Computed values

Q: What does r2SCAN+rVV10 give for carbon-doped tetragonal-phase Hf₀.₅Zr₀.₅O₂ (P42/nmc), doping level 3.12% of cation sites (cell and ions relaxed to zero stress, single Zr₁₆Hf₁₅CO₆₄ SQS cell) (remark: the tetragonal cell is distorted, and is tetragonal only on average)?
A: The effective coordination number of C is 3.0, the mean bond length of C is 1.292 Å, the effective coordination number of Hf is 6.5, the mean bond length of Hf is 2.125 Å, the effective coordination number of Zr is 6.3 and the mean bond length of Zr is 2.136 Å.

Task: estimate the r2SCAN+rVV10 result for antipolar orthorhombic (Pbca) HfO2 with C on 3.12% of the cation sites (stress-free, one quasi-random Hf31CO64 cell).
Answer: effective coordination number of C 3.0, mean bond length of C 1.289 Å, effective coordination number of Hf 6.8, mean bond length of Hf 2.131 Å, effective coordination number of O 3.3 and mean bond length of O 2.088 Å